First-principles data

one Ru atom on free-standing monolayer InSe with one Se vacancy in the upper face, where it lands from above, in a periodic sheet of 63 atoms by r²SCAN+rVV10 -> highest occupied level relative to vacuum on the atom side -5.77 eV, energy of the lowest unoccupied state referenced to the atom-side vacuum level -4.40 eV
one Fe atom on free-standing pristine monolayer GaSe, where it lands, in a periodic sheet of 64 atoms by HSE06+rVV10 on r²SCAN+rVV10 geometries -> highest occupied level relative to vacuum on the atom side -4.06 eV, energy of the lowest unoccupied state referenced to the atom-side vacuum level -3.37 eV
one Li atom on free-standing pristine monolayer 1H-WSe2, at 4% biaxial tension, relaxed adsorbed position, 81 atoms per periodic cell of the sheet by HSE06+rVV10 on r²SCAN+rVV10 geometries (remark: the spin state depends on the k-mesh) -> highest occupied level relative to vacuum on the atom side -4.10 eV, energy of the lowest unoccupied state referenced to the atom-side vacuum level -3.83 eV
one Re atom on free-standing monolayer 1H-MoS2 with O in place of one S of the upper face, where it lands from above, in a periodic sheet of 81 atoms by r²SCAN+rVV10 -> highest occupied level relative to vacuum on the atom side -5.24 eV, energy of the lowest unoccupied state referenced to the atom-side vacuum level -4.67 eV
single Cr atom on freestanding monolayer 1H-MoSe2 with one Mo and its six coordinating Se atoms removed, relaxed adsorbed position, 74 atoms per periodic cell of the sheet by HSE06+rVV10 on r²SCAN+rVV10 geometries -> highest occupied level relative to vacuum on the atom side -5.69 eV, energy of the lowest unoccupied state referenced to the atom-side vacuum level -5.16 eV
one Bi atom on free-standing monolayer h-BN with a Stone-Wales defect, where it lands from above, in a periodic sheet of 72 atoms by r²SCAN+rVV10 (remark: the atom heals the defect) -> highest occupied level relative to vacuum on the atom side -5.32 eV, energy of the lowest unoccupied state referenced to the atom-side vacuum level -2.78 eV
Mn adatom on free-standing 1L 1H-WSe2 with a V_W + 3V_Se defect complex of adjacent sites, cut from the upper face, at its adsorption site for approach from above, sheet supercell of 77 atoms by HSE06+rVV10 on r²SCAN+rVV10 geometries -> highest occupied level relative to vacuum on the atom side -5.47 eV, energy of the lowest unoccupied state referenced to the atom-side vacuum level -4.68 eV
Ta single atom + V_S(top) in free-standing 1H-MoS2 monolayer, at its adsorption site for approach from above, sheet supercell of 80 atoms by r²SCAN+rVV10 -> highest occupied level relative to vacuum on the atom side -4.69 eV, energy of the lowest unoccupied state referenced to the atom-side vacuum level -4.16 eV
isolated Hf atom on a suspended pristine 1H-WS2 monolayer, relaxed adsorbed position, 81 atoms per periodic cell of the sheet by HSE06+rVV10 on r²SCAN+rVV10 geometries -> highest occupied level relative to vacuum on the atom side -4.22 eV, energy of the lowest unoccupied state referenced to the atom-side vacuum level -3.63 eV
single Ni atom on freestanding monolayer 1H-WSe2 with one W and its six coordinating Se atoms removed, relaxed adsorbed position, 74 atoms per periodic cell of the sheet by r²SCAN+rVV10 -> highest occupied level relative to vacuum on the atom side -5.31 eV, energy of the lowest unoccupied state referenced to the atom-side vacuum level -5.02 eV
one manganese atom on an unsupported, defect-free monolayer of 1T-ZrS2, relaxed adsorbed position, 48 atoms per periodic cell of the sheet by r²SCAN+rVV10 -> highest occupied level relative to vacuum on the atom side -5.22 eV, energy of the lowest unoccupied state referenced to the atom-side vacuum level -4.98 eV
Ni adatom on free-standing h-BN monolayer containing a four-atom nanopore (one N and its three nearest neighbours) with O in place of its 6 rim atoms, relaxed adsorbed position, 68 atoms per periodic cell of the sheet by r²SCAN+rVV10 -> highest occupied level relative to vacuum on the atom side -3.24 eV, energy of the lowest unoccupied state referenced to the atom-side vacuum level -1.76 eV
one Ca atom on free-standing monolayer 1H-MoS2 with one S vacancy in the upper face, where it lands from above, in a periodic sheet of 80 atoms by r²SCAN+rVV10 -> highest occupied level relative to vacuum on the atom side -4.91 eV, energy of the lowest unoccupied state referenced to the atom-side vacuum level -4.08 eV
one W atom on free-standing monolayer 1T-HfSe2 with two Se vacancies, one in each face and as close as they can be, where it lands, in a periodic sheet of 46 atoms by r²SCAN+rVV10 -> highest occupied level relative to vacuum on the atom side -5.16 eV, energy of the lowest unoccupied state referenced to the atom-side vacuum level -4.72 eV
one manganese atom on an unsupported, defect-free monolayer of 1T-PtSe2, relaxed adsorbed position, 48 atoms per periodic cell of the sheet by HSE06+rVV10 on r²SCAN+rVV10 geometries -> highest occupied level relative to vacuum on the atom side -5.09 eV, energy of the lowest unoccupied state referenced to the atom-side vacuum level -4.22 eV
single Rh atom on freestanding monolayer 1H-MoS2 with one Mo and its six coordinating S atoms removed, relaxed adsorbed position, 74 atoms per periodic cell of the sheet by r²SCAN+rVV10 -> highest occupied level relative to vacuum on the atom side -5.75 eV, energy of the lowest unoccupied state referenced to the atom-side vacuum level -5.57 eV
one Sb atom on a free-standing 1H-MoS2 sheet with an isolated Mo vacancy, relaxed adsorbed position, 80 atoms per periodic cell of the sheet by r²SCAN+rVV10 -> highest occupied level relative to vacuum on the atom side -5.40 eV, energy of the lowest unoccupied state referenced to the atom-side vacuum level -4.85 eV
lone In atom on a substrate-free pristine InSe single layer, relaxed adsorbed position, 64 atoms per periodic cell of the sheet by HSE06+rVV10 on r²SCAN+rVV10 geometries (remark: the spin state depends on the k-mesh) -> highest occupied level relative to vacuum on the atom side -3.85 eV, energy of the lowest unoccupied state referenced to the atom-side vacuum level -3.71 eV
one Re atom on free-standing monolayer h-BN with a 21.8° tilt boundary of pentagons and heptagons, with B-B bonds, where it lands from above, in a periodic sheet of 96 atoms by HSE06+rVV10 on r²SCAN+rVV10 geometries (remark: the cell has a second, opposite boundary) -> highest occupied level relative to vacuum on the atom side -4.76 eV, energy of the lowest unoccupied state referenced to the atom-side vacuum level -2.35 eV
one Ti atom on a free-standing 1H-MoTe2 monolayer with a top-bottom Te vacancy pair at the closest possible separation, relaxed adsorbed position, 61 atoms per periodic cell of the sheet by HSE06+rVV10 on r²SCAN+rVV10 geometries -> highest occupied level relative to vacuum on the atom side -5.06 eV, energy of the lowest unoccupied state referenced to the atom-side vacuum level -3.74 eV
one titanium atom on an unsupported, defect-free monolayer of 1T-PtSe2, relaxed adsorbed position, 48 atoms per periodic cell of the sheet by HSE06+rVV10 on r²SCAN+rVV10 geometries -> highest occupied level relative to vacuum on the atom side -5.43 eV, energy of the lowest unoccupied state referenced to the atom-side vacuum level -4.42 eV
one Rh atom on suspended single-layer h-BN with a double vacancy, relaxed adsorbed position, 70 atoms per periodic cell of the sheet by HSE06+rVV10 on r²SCAN+rVV10 geometries -> highest occupied level relative to vacuum on the atom side -5.51 eV, energy of the lowest unoccupied state referenced to the atom-side vacuum level -3.66 eV
one Bi atom on a substrate-free 1T-ZrS2 single layer with an isolated S vacancy in the upper atomic plane of S, at its adsorption site for approach from above, sheet supercell of 47 atoms by HSE06+rVV10 on r²SCAN+rVV10 geometries -> highest occupied level relative to vacuum on the atom side -5.71 eV, energy of the lowest unoccupied state referenced to the atom-side vacuum level -5.06 eV
one Ag atom on free-standing monolayer h-BN with a single B vacancy, where it lands, in a periodic sheet of 71 atoms by HSE06+rVV10 on r²SCAN+rVV10 geometries -> highest occupied level relative to vacuum on the atom side -6.18 eV, energy of the lowest unoccupied state referenced to the atom-side vacuum level -3.70 eV